Compound  Space group  Method  Remark  E<sub>form</sub> [eV per atom]
C<sub>2</sub>H<sub>5</sub>N<sub>3</sub>O<sub>3</sub>  Cc  r²SCAN+rVV10  doubtful: it includes the strain energy of another functional's geometry  -0.5